First-principles data

rev-vdW-DF2 predicts that adsorbed SiCl$_4$ on the silicon-terminated (111) surface of NiSi$_2$ already bearing 7.8 CO per square nanometer (cell cross-section 1.15 nm^2) (remark: an adsorbed state may be short-lived; the layer has a lower arrangement that the search missed; the layer is metastable) has a net adsorbate charge (Bader partitioning of the electron density) of 0.02 e, an adsorption-induced work function change of -0.17 eV and a highest harmonic vibrational frequency of the adsorbate of 596 cm-1.
rev-vdW-DF2 gives O$_2$ on Ir(111) + 2.5 Me-amd/nm² precoverage (1.61 nm² cell, Me-amd: N,N'-dimethylacetamidinate) (remark: an adsorbed state may be short-lived) a net adsorbate charge (Bader partitioning of the electron density) of -0.84 e, an adsorption-induced work function change of 0.08 eV and a highest harmonic vibrational frequency of the adsorbate of 609 cm-1.
rev-vdW-DF2 predicts that CH2CH2OH adsorbed on Rh(111) precovered with 1.9 (MeCp) per nm² (1.57 nm² cell) has a net adsorbate charge (Bader partitioning of the electron density) of -0.18 e, an adsorption-induced work function change of -0.11 eV and a highest harmonic vibrational frequency of the adsorbate of 3453 cm-1.
rev-vdW-DF2 gives cyclo[C(CHCH$_2$)CHCHCHCH]* on NiSi(010), mixed Ni/Si termination, indexed with b < a < c a net adsorbate charge (Bader partitioning of the electron density) of -1.76 e, an adsorbate-induced work function change, one adsorbate per 1.16 nm² of -0.86 eV and a highest harmonic vibrational frequency of the adsorbate of 3125 cm-1.
rev-vdW-DF2 gives CH$_3$CHOH adsorbed on the Mo(110) surface with 2.3 preadsorbed acetylacetonate ligands per nm² (1.75 nm² cell, acac: acetylacetonate) (remark: the layer has a lower arrangement that the search missed) a net adsorbate charge (Bader partitioning of the electron density) of -0.54 e, an adsorption-induced work function change of -0.23 eV and a highest harmonic vibrational frequency of the adsorbate of 3493 cm-1.
rev-vdW-DF2 gives the Ni(CH$_3$N(CH$_2$)CH$_2$CH$_2$N(CH$_3$)CH$_3$)Cl$_2$ adsorbate on the Al-terminated NiAl(100) slab a net adsorbate charge (Bader partitioning of the electron density) of -3.04 e, an adsorbate-induced work function change, one adsorbate per 1.49 nm² of -0.85 eV and a highest harmonic vibrational frequency of the adsorbate of 3064 cm-1.
rev-vdW-DF2 gives cyclo[CH(Si)CHCHCHCH]/Mo$_5$Si$_3$(110) adsorption system (Si-terminated surface) (remark: some starts fell apart, so it may be short-lived) a net adsorbate charge (Bader partitioning of the electron density) of -1.11 e, an adsorbate-induced work function change, one adsorbate per 1.01 nm² of -0.70 eV and a highest harmonic vibrational frequency of the adsorbate of 3105 cm-1.
rev-vdW-DF2 gives SiHCl2 adsorbed on Si-terminated NbSi2(10-12) precovered with 5.2 I per nm² (1.53 nm² cell) a net adsorbate charge (Bader partitioning of the electron density) of -0.21 e, an adsorption-induced work function change of 0.19 eV and a highest harmonic vibrational frequency of the adsorbate of 2160 cm-1.